Within PBE0@PBE, a (11-20) slab of ordered Ga0.5Al0.5BN2 (P3m1) (4.3 Å film) is found to have a calculated energy gap of 3.53 eV.